Simulation summary

Ba2CaPbNb4O12 (Fmmm), neutral Pb-on-Ba antisite, 40-atom cell, from the pure elements
functional: LDA
remark: doubtful: it includes the strain energy of another functional's geometry
formation energy: 4.96 eV

ordered Sc0.5Ga0.5N (Pmmn), neutral point defect V_Ga, 32-atom supercell, elemental reference states
functional: MACE-MPA-0 (machine-learned potential)
formation energy: 3.12 eV

HfZrO4 (P21/c), neutral Zr-on-Hf antisite, 36-atom cell, from the pure elements
functional: PBEsol
remark: doubtful: it includes the strain energy of another functional's geometry
formation energy: 0.39 eV

CoGa8Y2 (P4/mmm), neutral point defect V_Ga (site 2 of 3), 33-atom supercell, elemental reference states
functional: PBE
formation energy: 0.86 eV

lautite (CuAsS) (Pnma), neutral Ar interstitial, 24-atom cell, from the pure elements
functional: PBEsol
formation energy: 3.22 eV

Ti5CN4 (C2/m), neutral Ti vacancy (next to 2 C and 4 N), 30-atom cell, from the pure elements
functional: r2SCAN
formation energy: 4.28 eV

Hf3S5Se (P3m1), neutral Hf vacancy (site 2 of 3), 36-atom cell, from the pure elements
functional: MACE-MPA-0+D3(BJ) (machine-learned potential)
formation energy: 8.59 eV

AsGa2In2P3 (R3m), neutral point defect V_Ga (next to 4 P), 32-atom supercell, elemental reference states
functional: PBEsol
formation energy: 3.70 eV